Calculated properties

α-cristobalite SiO2(101) surface with 4.9 single silanol groups/nm², reaction O-AsCl2* + H2O → O-AsCl(OH)* + HCl (co-reactant's ligand exchange; following O-H* + AsCl3 → O-AsCl2* + HCl; the grafted As is bonded to one O of the surface), 1.63 nm² cell; r²SCAN+rVV10; E_HOMO (slab, vs. vacuum, before reaction) -7.81 eV; vacuum-aligned lowest empty level of the slab before the surface reaction -2.57 eV; surface-normal dipole of the simulation cell at the TS minus that of the surface before reaction (positive outwards) 0.15 e Å
fluorinated monoclinic HfO2(-111), with 18.3 F per nm², C atom (bonded to H, 2 C and Mg; C-C 1.39 to 1.49 Å, C-Mg 2.28 Å) of intact adsorbed MgCp2, coverage 0.76 per nm²; r²SCAN ΔSCF on r²SCAN+rVV10 geometries (remark: not checked against measurements; the surface is metastable, as it has a lower form; partly dissociated, with a bond stretched by over 18%; a bond of the surface opens); shift in carbon 1s binding energy from that of carbon bonded to H, 2 C and Mg in gaseous bis(cyclopentadienyl)magnesium 1.04 eV; ground-state (initial-state) contribution to the C 1s CLS relative to C bonded to H, 2 C and Mg in gas-phase MgCp2 2.20 eV; screening-induced part of the C 1s core-level shift relative to the C bonded to H, 2 C and Mg in free MgCp2 molecules -1.16 eV
the reaction Rh(CH2CHCH2)(CO)2* → Rh(CH2CHCH)(CO)2* + H* on Rh(100); optB88-vdW//rev-vdW-DF2 (remark: the same calculation in rev-vdW-DF2 missed its lab check; it probably has a faster way to split); activation energy from the adsorbed reactant 0.37 eV; E_a,app (from the gas-phase reactant) -3.22 eV
antipolar orthorhombic (Pbca) Hf0.75Zr0.25O2 with Ba on 6.25% of the cation sites and compensating vacancies on 3.12% of the O sites, stress-free, one quasi-random Hf23Zr7Ba2O62 cell; r2SCAN (remark: not checked against measurements); calculated electronic band gap (counting any defect levels) 4.51 eV
thermal ALD of Al3Ti on Al-terminated Al3Ti(110) from TiCpCl3, then Al(CH3)3, doses: 10 Pa for 2 s then 100 Pa for 10 s, with 5 s purges; a mean-field microkinetic model on RPBE//rev-vdW-DF2 (worse than guessing on published processes) (remark: this model missed its lab check; the model has no sink for the precursor's carbon, so any that stays limits growth; saturation is unsure, as dense layers rebuild the surface; the cycles deposit an excess of the co-reactant's metal, with solid C favoured; the co-reactant alone keeps depositing its own metal; not yet steady); net Al growth per cycle at 400 °C 1.6 atoms/nm²
monoclinic zirconium oxide in P21/c, Au_{Zr}, charge 0, spin 1/2, about C1 symmetry, nucleus: O with 2 Zr at 2.08 to 2.12 Å and 1 O at 2.38 Å, with the most spin; HSE06 (remark: this charge is never the stable one); l = 1 component of the spin population in the atom's PAW sphere 0.649 electrons
chlorine-doped In2O3 (Ia-3) containing 4.8×10²⁰ cm⁻³ of substitutional Cl_O (1.04% of that sublattice), periodic array of neutral dopants, at the undoped r2SCAN lattice, no spin-orbit coupling; TASK on r²SCAN geometries (remark: the same calculation in HSE06 missed its lab check); Fermi level relative to the valence band maximum 3.409 eV; energy upshift ΔE of the fundamental absorption edge 0.753 eV; electron optical mass 0.346 mₑ; bare free-carrier plasmon energy 1.38 eV
Ge(100)-(2×1), with one OH and one H on each dimer, and every OH on the same side of the row, F atom (bonded to Ge of the surface) of reacted XeF2 (split into Xe (with no bond to the surface) and 2 × F (on Ge)), coverage 0.78 per nm²; HSE06 ΔSCF on r²SCAN+rVV10 geometries (remark: its lab check passed, but had no case like this; other products may be lower); F 1s BE (vs. E_vac of the adsorbate-free surface, one-point calibration to experiment) 689.27 eV
an O vacancy with added N near the interface of amorphous Al2O3 on β-Ga2O3(-201), 1.1 Å into the amorphous Al2O3 from interface 1; HISS (remark: one site in one model; a lower structure may be missing; not checked against measurements); passivation reaction energy (negative if exothermic) exchanging atoms with N2 molecules (Fermi level at mid-gap of β-Ga2O3) 1.28 eV; passivation reaction energy (negative if exothermic) from NH3, releasing 3/2 H2 (Fermi level at mid-gap of β-Ga2O3) 2.50 eV
beta-silicon carbide, Si_{C}, net spin 1 μB at charge +1 and 0 μB at charge 0; HSE06; configuration-coordinate difference ΔQ between the q = +1 and q = 0 equilibrium geometries 0.71 amu^½ Å; largest atomic displacement between the +1 and 0 charge states 0.05 Å
c-boron nitride, B_{i}, net spin 1 μB at charge +2 and 0 μB at charge +1; r²SCAN + one-dimensional multiphonon theory with HSE06 coupling (remark: one charge is never the lowest (negative U); one vibration describes it poorly; such values missed their lab check badly, and real capture can be far faster); σ_p (direct multiphonon, 300 K, q = +1) 1.2e-18 cm²
gaseous CoCp(thf), name: (cyclopentadienyl)(tetrahydrofuran)cobalt; ωB97X-D3(BJ); distance from the Co centre to the nearest ligand C atom 2.112 Å; maximum Co–C distance (central atom to ligand) 2.173 Å; distance between the cobalt and oxygen atoms 2.017 Å; Cp(centroid)–Co–O angle 154 °
the reaction Si3H8* + Br* → SiH3SiH2SiH2* + HBr* on Si-terminated HfSi(210) (axes b < c < a); harmonic transition-state theory on RPBE//rev-vdW-DF2 (remark: an adsorbate has partly split; close to its periodic image, so may depend on the cell's size; a much lower path may exist; the path's real top is probably higher; only an estimate, as no saddle converged); log10 of the site-normalized forward rate constant in s⁻¹ at unit coverages, 200 °C -13.6; log10 of the site-normalized forward rate constant in s⁻¹ at unit coverages, 300 °C -8.6; log10 of the site-normalized forward rate constant in s⁻¹ at unit coverages, 400 °C -5.1; log₁₀(k_−1/s⁻¹), reverse step, per site with θ = 1 for each reacting adsorbate, T = 300 °C 1.1
A-lanthanum(III) oxide, Si_{La}-O_{i} pair, charge +2, spin 1/2, about Cs symmetry; PBEsol on HSE06 geometries; total spin population on the La atoms 0.02 electrons; total spin population on the O atoms 0.98 electrons; total spin population on the Si atoms 0.00 electrons
CH3O on the (0001) face of ruthenium precovered by N,N′-dimethylacetamidinate at 3.1 per nm², 1.59 nm² cell, Me-amd: N,N'-dimethylacetamidinate; rev-vdW-DF2 (remark: this method missed its lab check on clean surfaces; the clean surface's cell may differ in width); adsorption energy difference from the bare surface (positive if weaker) 0.73 eV
Si(OH)3-NHSiH3 + H2O reaction in aqueous solution (Si–N cleavage, silicon nitride cluster model), 2 further explicit waters, in pure water, associative path; ωB97M-V/SMD//B3LYP-D4 (remark: this method missed its lab check; ωB97M-V's Si-N barriers are far below those from measured etch rates); gas-phase electronic contribution to ΔG‡ at 25 °C 32.2 kJ mol⁻¹; implicit solvation term in ΔG‡ (25 °C) 6.6 kJ mol⁻¹; ZPE part of the Gibbs barrier (25 °C) 4.4 kJ mol⁻¹; thermal contribution to the activation enthalpy (excluding zero-point energy) at 25 °C -7.3 kJ mol⁻¹; entropic component of the activation free energy (−TΔS, 25 °C) 57.5 kJ mol⁻¹
barium fluoride in Fm-3m, fluorite-type structure, in tension along [110], other stresses relaxed; r2SCAN (remark: past the first instability in r2SCAN); true stress at 17.5% elongation 8.50 GPa; true stress at 20% elongation 8.93 GPa; true stress at 22.5% elongation 9.18 GPa; true stress at 25% elongation 9.27 GPa; true stress at 27.5% elongation 9.24 GPa; true stress at 30% elongation 9.09 GPa
β-Ga2O3 in C2/m, As on Ga's site, charge +1, spin 1/2, on the Ga site with 4 O at a mean 1.84 Å, about Cs symmetry, nucleus: As with 4 O at 1.77 to 1.92 Å, part of the defect and with the most spin; PBEsol on HSE06 geometries (remark: this charge is never the stable one; the isotropic part lacks core polarization; in a test radical the isotropic part was over 25% off the all-electron value); Fermi contact hyperfine constant of ⁷⁵As 4232 MHz; b(⁷⁵As) (anisotropic hf term, A∥ = a + 2b) 41.6 MHz
a shorted capacitor of polar (Pca21) ZrO2 (001) between Ti-ended TiN(111) electrodes, 8 cation planes thick, rock-salt TiN strained to fit the film, abrupt single-domain model, polarization counted from cubic fluorite, with 1 O added for each outermost cation at its top interface, polarized toward the top interface; r²SCAN+rVV10 (remark: not checked against measurements; includes any change in the interface's reconstruction); ΔE vs. stoichiometric interface (ref. O2, 0 K, no correction) -5.56 eV per O added
InP in F-43m, ordered alloy with Sb on 1 of 8 P sites, neutral In8P7Sb cell of symmetry F-43m, in tension along [111], other stresses relaxed; HSE06 on r²SCAN geometries (remark: not checked against measurements; a rough estimate, from a coarse k-mesh; earlier instabilities weren't tested); ideal strength in tension, estimated at the strain where the r2SCAN stress peaks 11.3 GPa
amorphous indium gallium oxide with an atomic In:Ga ratio of 1:1, O atom (bonded to 1 In and 2 Ga; 3.70 Å from the defect) at an O vacancy holding two H (charge +2; as one H on metal and a hydroxyl; the missing O was bonded to 3 In and 1 Ga; nearest metals In at 2.0 Å, In at 2.2 Å, Ga at 2.4 Å, In at 2.8 Å and In at 3.8 Å); r2SCAN (remark: not checked against measurements; a learned potential made the glass; without the cell's charged background, about 0.2 eV higher per unit of positive charge; with the core hole its sign may differ); initial-state O 1s core-level binding energy shift relative to the O average in the defect-free film 0.12 eV; initial-state contribution to the O 1s binding energy shift, referenced to the same atom with no defect present 0.07 eV
diamond cubic Si in Fd-3m, Al on Si's site next to Sn on Si's site, net spin 1 μB at charge 0 and 0 μB at charge -1; HISS (remark: the pair isn't bound at some charges; such barriers missed their lab check, and real ones can be far lower); Marcus barrier for electron capture in charge state 0 1.24 eV; Marcus barrier for hole capture in charge state -1 0.03 eV
wurtzite CdSe (P63mc) with Cl on 2.78% of the Se sites (4.9×10²⁰ cm⁻³), periodic array of neutral dopants, at the undoped r2SCAN+rVV10 lattice; r2SCAN (remark: the same calculation in HSE06 missed its lab check); [m_opt(SOC) − m_opt(no SOC)]/m_opt(no SOC) for the rigid-band pristine host with the same number of electrons 0.0 %
alpha-aluminium oxide, Ta_{Al}, charge 0, spin 1, about C3 symmetry, nucleus: Ta with 6 O at 2.04 to 2.12 Å, part of the defect and with the most spin; PBEsol on HSE06 geometries (remark: transition-metal guests' couplings missed their lab check; the orbital term is left out, and may be large; the isotropic part lacks core polarization); dipolar hyperfine coupling constant of ¹⁸¹Ta (T in A∥ = a_iso + 2T) -34.0 MHz